DFT results

When a water molecule taken up intact or as two OH groups by amorphous InGaZnO4 formed by cooling at 270 kelvin per picosecond (at a site beside a void where it rests at charge 0 as two hydroxyls, with O bonded to Ga at 1.85 Å, In at 2.09 Å, and O bonded to Zn at 1.96 Å, Zn at 2.01 Å, Zn at 2.15 Å, Fermi level at the conduction band minimum, against water vapour) is calculated with DD-PBE0 (remark: a learned potential made the glass; not checked against measurements, and a related check on crystals missed; without dispersion; one site in one model), the formation energy at charge 0 is -1.89 eV.
We ran DD-PBE0 on nitrogen substituting for oxygen in amorphous indium zinc oxide with In:Zn = 1:3 (n-type limit (E_F at the CBM), ½N2 and ½O2 reservoirs, O site with pre-defect bonds Zn–O 1.97, 1.99, 2.06 Å and In–O 2.22 Å) (remark: a learned potential made the glass; not checked against measurements, and a related check on crystals missed; one site in one model) and found that its formation energy at charge +1 is 5.71 eV and its formation energy at charge -1 is 3.58 eV.
When interstitial O in amorphous Ga-Zn oxide (Ga:Zn = 1:5) (at a site where it rests at charge 0 as a peroxide ion, with O bonded to Ga at 1.94 Å, Zn at 2.05 Å, Zn at 2.23 Å, and O bonded to Zn at 1.97 Å, Zn at 2.14 Å, Fermi level at the conduction band minimum, against ½O2) is calculated with r2SCAN (remark: a learned potential made the glass; not checked against measurements, and a related check on crystals missed; a single hole may be bound too weakly; one site in one model; a lower form of another sort isn't counted), the formation energy at charge -1 is 0.01 eV.
We ran optB88-vdW//rev-vdW-DF2 on CCHCHCC on the (110) surface of molybdenum (remark: the same calculation in rev-vdW-DF2 missed its lab check) and found that its formation energy relative to CH4(g) and H2(g) is 4.04 eV.
When NH2 adsorbed on Si-terminated tetragonal WSi2(112) is calculated with rev-vdW-DF2 (remark: this method missed its lab check), the formation energy relative to NH3(g) and H2(g) is -1.07 eV.
When Ir(CH3C(O)CHC(CH2)O)(acac)2 adsorbed on Si-terminated IrSi(011) (axes b < a < c) (acac: acetylacetonate) is calculated with r²SCAN+rVV10//rev-vdW-DF2 (remark: the same calculation in rev-vdW-DF2 missed its lab check), the formation energy (reference phases: Ir(s), CH4(g), H2O(g), H2(g)) is 15.50 eV.
We ran HSE06 on interstitial O in amorphous In-Ga-Zn oxide (In:Ga:Zn = 1:4:1) (at a site where it rests at charge 0 as a peroxide ion, with O bonded to In at 2.17 Å, In at 2.23 Å, and O bonded to Ga at 1.93 Å, Ga at 2.02 Å, Fermi level at the conduction band minimum, against ½O2) (remark: a learned potential made the glass; not checked against measurements, and a related check on crystals missed; a single hole may be bound too weakly; one site in one model) and found that its formation energy at charge -1 is 0.18 eV.
When Al(Me-amd)(CH3) adsorbed on Cu(111) (Me-amd: N,N'-dimethylacetamidinate) is calculated with optB88-vdW//rev-vdW-DF2 (remark: the same calculation in rev-vdW-DF2 missed its lab check), the formation energy (reference phases: Al(s), CH4(g), NH3(g), H2(g)) is 2.35 eV.
When F_O in a-In2O3 (replacing O that was bonded to In at 2.12, 2.12, 2.18 and 2.25 Å, Fermi energy at the conduction band edge, with respect to ½F2 and ½O2) is calculated with r2SCAN (remark: a learned potential made the glass; not checked against measurements; one site in one model; the ion has left its site, so it's more like an interstitial near a neutral vacancy; in a larger cell the conduction band may take its electrons), the formation energy at charge -1 is 1.68 eV.
When BHBr on the (110) surface of tungsten is calculated with r²SCAN+rVV10//rev-vdW-DF2 (remark: the same calculation in rev-vdW-DF2 missed its lab check), the E_form (ref. BH3(g), HBr(g), H2(g)) is -3.55 eV.
When adsorbed Ru(CH3)F4 on Al-terminated RuAl(100) is calculated with r²SCAN+rVV10//rev-vdW-DF2 (remark: the same calculation in rev-vdW-DF2 missed its lab check), the formation energy (reference phases: Ru(s), CH4(g), HF(g), H2(g)) is -4.47 eV.
We ran optB88-vdW//rev-vdW-DF2 on the cyclic adsorbate cyclo[C(CH2CH3)CH2CH2CH2CH2CH2] on a Ru(0001) slab (remark: the same calculation in rev-vdW-DF2 missed its lab check) and found that its formation energy relative to CH4(g) and H2(g) is 4.80 eV.
We ran r²SCAN+rVV10//rev-vdW-DF2 on atomic H adsorbed on Si-terminated tetragonal MoSi2(112) precovered with 3.2 CH per nm² (cell cross-section 1.24 nm^2) (remark: the same calculation in rev-vdW-DF2 missed its lab check on clean surfaces) and found that its energy of formation from H2(g) is -0.78 eV and its change in adsorption energy relative to the clean surface (positive = weaker binding) is -0.16 eV.
When SiCl adsorbed on Si-terminated TiSi(210) (axes b < c < a) is calculated with r²SCAN+rVV10//rev-vdW-DF2 (remark: the same calculation in rev-vdW-DF2 missed its lab check), the E_form (ref. SiH4(g), HCl(g), H2(g)) is -1.03 eV.
We ran RPBE//rev-vdW-DF2 on Ir(CH2CHCH2)(CH2CHCH) adsorbed on Ir(211) (remark: the same calculation in rev-vdW-DF2 missed its lab check) and found that its E_form (ref. Ir(s), CH4(g), H2(g)) is 5.64 eV.
When self-trapped holes (a peroxide at charge +2) in amorphous Ga-Zn oxide (Ga:Zn = 1:2) (on atoms within a few Å of an O site at the top of the valence band, originally bonded to Zn at 1.89 Å, Zn at 1.94 Å, Zn at 1.96 Å, Zn at 1.97 Å, Fermi level at the conduction band minimum, against the perfect film) is calculated with HISS (remark: a learned potential made the glass; not checked against measurements, and a related check on crystals missed; one site in one model), the formation energy at charge +2 is 5.81 eV.
When Si on Hf's site near the interface of HfO2 on Si(001) (4.1 Å into the amorphous HfO2 from interface 2, the lower (001) face of Si against HfO2, at a site bonded to 7 O, Fermi level at the VBM of Si, against Si and hcp Hf) is calculated with HISS (remark: one site in one model; not converged with the cell's size; a hybrid's energy for a metal is a doubtful reference; not checked against measurements), the formation energy of the defect with charge q = 0 is 3.52 eV.
We ran RPBE//rev-vdW-DF2 on Ta(N(CH3)2)4(NH) adsorbed on N-terminated ε-TaN(10-11) (remark: the same calculation in rev-vdW-DF2 missed its lab check; some starts fell apart, so it may be short-lived) and found that its formation energy (reference phases: Ta(s), CH4(g), NH3(g), H2(g)) is 7.55 eV.
When an interstitial N2 molecule in amorphous In-Ga-Zn oxide (In:Ga:Zn = 1:3:2) (at a site beside a void where it rests at charge 0 as an N2 molecule, with N bonded to no metal, and N bonded to no metal, Fermi level at the conduction band minimum, against N2 gas) is calculated with HISS (remark: a learned potential made the glass; not checked against measurements; without dispersion; one site in one model), the formation energy at charge 0 is 1.45 eV.
When F interstitial in 5:1:3 (In:Ga:Zn) amorphous In-Ga-Zn oxide (fluoride site in the -1 state, F–cation distances 2.00 Å (Zn), 2.24 Å (In), 2.57 Å (In), E_F at the CB edge, vs. ½F2) is calculated with HSE06 (remark: a learned potential made the glass; not checked against measurements; one site in one model), the formation energy at charge -1 is -2.44 eV.
We ran DD-PBE0 on nitrogen substituting for oxygen in amorphous indium gallium oxide with In:Ga = 1:1 (site: O, original coordination: 2 Ga (1.82, 2.01 Å) + 2 In (2.16, 2.20 Å), Fermi level: CBM, reference states: ½N2 and ½O2) (remark: a learned potential made the glass; not checked against measurements, and a related check on crystals missed; a single hole may be bound too weakly; one site in one model) and found that its formation energy at charge 0 is 4.80 eV.
We ran rev-vdW-DF2 on adsorbed CCC on Si-terminated NbSi2(10-12) (remark: this method missed its lab check; the surface itself rearranges) and found that its formation energy relative to CH4(g) and H2(g) is 4.20 eV.
We ran HSE06 (relaxed in HSE06) on a-InGaZnO (In:Ga:Zn = 2:3:1) with one O atom replaced by N (O site with nearest neighbors before doping at 1.88 and 2.02 Å (Ga), 2.12 Å (Zn) and 2.22 Å (In), E_C − E_F = 0, energies referred to ½N2 and ½O2) (remark: a learned potential made the glass; not checked against measurements, and a related check on crystals missed; one site in one model) and found that its formation energy at charge +1 is 6.25 eV, its formation energy at charge 0 is 4.84 eV and its formation energy at charge -1 is 3.48 eV.
When the cyclic adsorbate cyclo[CH(O)CHCHCHCHCH] on a Rh(111) slab is calculated with optB88-vdW//rev-vdW-DF2 (remark: the same calculation in rev-vdW-DF2 missed its lab check), the E_form (ref. H2O(g), CH4(g), H2(g)) is 5.21 eV.